At the PBEsol+SOC level, tetragonal LiH₂N shows a hole mass (harmonic mean over directions) of 3.914 m_e.
At the r2SCAN+D3(BJ) level, Mo4 Se3 Te5 (Pm, monoclinic) (under 2 GPa) shows a volume of 22.8 Å³/atom.